Computed values

1. zircon-type hafnium silicate, nearest-neighbor $\mathrm{Y_{Hf}}$–$\mathrm{Ti_{Hf}}$ pair, charge 0, spin 1/2, about C1 symmetry, nucleus: Ti with 8 O at 1.96 to 2.57 Å, part of the defect, 2.18 Å from the atom with the most spin: DD-PBE0 on HSE06 geometries (remark: transition-metal guests' couplings missed their lab check) ⁴⁷Ti isotropic hyperfine coupling constant 4.22 MHz, ⁴⁷Ti anisotropic hyperfine coupling b (A∥ = a + 2b) 0.18 MHz
2. tetragonal strontium titanate [I4/mcm], point defect $\mathrm{Au_{Ti}}$, charge -2, spin 1/2, about C1 symmetry, nucleus: Ti with 6 O at 1.81 to 2.03 Å, 3.92 Å from the atom with the most spin: DD-PBE0 on HSE06 geometries (remark: hardly checked against measurements for such a metal; this charge is never the stable one; some of the distortion may be the host's own) ⁴⁷Ti isotropic hyperfine coupling constant -7.81 MHz, ⁴⁷Ti anisotropic hyperfine coupling b (A∥ = a + 2b) -1.21 MHz
3. anatase titanium dioxide, point defect $\mathrm{Bi_{Ti}}$, charge 0, spin 1/2, about D2d symmetry, nucleus: Ti with 6 O at 1.89 to 2.04 Å, 3.85 Å from the atom with the most spin, mean of 4 alike: HSE06 (remark: this charge is never the stable one) ⁴⁷Ti isotropic hyperfine coupling constant 0.36 MHz, ⁴⁷Ti anisotropic hyperfine coupling b (A∥ = a + 2b) 0.43 MHz, C$_Q$(⁴⁷Ti) -22.6 MHz, asymmetry parameter η 0.47, Voronoi spin population of the atom 0.018 electrons, l = 1 component of the spin population in the atom's PAW sphere 0.001 electrons
4. 4H-silicon carbide, nearest-neighbor $\mathrm{H_{i}}$–$\mathrm{Ti_{Si}}$ pair, 4H polytype, charge 0, spin 1/2, on the quasi-cubic site of Si, about Cs symmetry, nucleus: Ti with 1 H at 1.78 Å and 5 C at 1.98 to 2.55 Å, part of the defect and with the most spin: DD-PBE0 on HSE06 geometries (remark: transition-metal guests' couplings missed their lab check; this charge is never the stable one; much of the isotropic part may be the PAW potential's error; the orbital term is left out, and may be large) ⁴⁷Ti isotropic hyperfine coupling constant 32.8 MHz
5. ordered Hf$_{0.5}$Zr$_{0.5}$O$_2$ [Pc], nearest-neighbor $\mathrm{Ti_{Hf}}$–$\mathrm{F_{O}}$ pair, polar orthorhombic phase, Hf and Zr in alternate (001) planes, charge -1, spin 1, on the O site with 2 Hf and 1 Zr at a mean 2.11 Å, about C1 symmetry, nucleus: Ti with 6 O at 2.16 to 2.40 Å and 1 F at 2.19 Å, part of the defect and with the most spin: DD-PBE0 on HSE06 geometries (remark: transition-metal guests' couplings missed their lab check; much of the isotropic part may be the PAW potential's error; the orbital term is left out, and may be large) ⁴⁷Ti isotropic hyperfine coupling constant 40.7 MHz
6. cubic diamond (carbon), point defect $\mathrm{Ti_{C}}$, charge +1, spin 1/2, about C1 symmetry, nucleus: Ti with 12 C at 1.81 to 2.61 Å, part of the defect and with the most spin: r²SCAN on HSE06 geometries (remark: transition-metal guests' couplings missed their lab check; much of the isotropic part may be the PAW potential's error; the orbital term is left out, and may be large; in a test radical the isotropic part was over 25% off the all-electron value) ⁴⁷Ti isotropic hyperfine coupling constant -2.63 MHz
7. germanium-I, point defect $\mathrm{Ti_{i}}$, at the measured lattice, charge +1, spin 3/2, about Td symmetry, nucleus: Ti with 10 Ge at 2.57 to 2.88 Å, part of the defect and with the most spin: HSE06 (remark: transition-metal guests' couplings missed their lab check; much of the isotropic part may be the PAW potential's error; the orbital term is left out, and may be large) ⁴⁷Ti isotropic hyperfine coupling constant 17.9 MHz
8. o-hafnium oxide [Pca2$_1$], point defect $\mathrm{Ti_{Hf}}$, charge -1, spin 1/2, about C1 symmetry, nucleus: Ti with 7 O at 2.03 to 2.39 Å, part of the defect and with the most spin: HSE06 (remark: transition-metal guests' couplings missed their lab check; much of the isotropic part may be the PAW potential's error; the electron may be partly the host's own; the orbital term is left out, and may be large) ⁴⁷Ti isotropic hyperfine coupling constant 44.4 MHz
9. beta-Si3N4 [P63/m], Si on N's site next to Ti on Si's site, charge 0, spin 1/2, on the N site with 3 Si at a mean 1.73 Å, about Cs symmetry, nucleus: Ti with 4 N at 2.15 to 2.52 Å and 1 Si at 2.32 Å, part of the defect and with the most spin: r²SCAN on HSE06 geometries (remark: transition-metal guests' couplings missed their lab check; much of the isotropic part may be the PAW potential's error; the orbital term is left out, and may be large; in a test radical the isotropic part was over 25% off the all-electron value) ⁴⁷Ti isotropic hyperfine coupling constant 24.4 MHz
10. w-aluminum nitride, nearest-neighbor $\mathrm{H_{i}}$–$\mathrm{Ti_{Al}}$ pair, charge +1, spin 1/2, about Cs symmetry, nucleus: Ti with 4 N at 1.94 to 2.14 Å, part of the defect and with the most spin: DD-PBE0 on HSE06 geometries (remark: transition-metal guests' couplings missed their lab check; this charge is never the stable one; much of the isotropic part may be the PAW potential's error; the orbital term is left out, and may be large) ⁴⁷Ti isotropic hyperfine coupling constant 40.5 MHz